Within r²SCAN, the Zr2Si (332) surface in #140 is found to have a γ_surf of 2.14 J m⁻².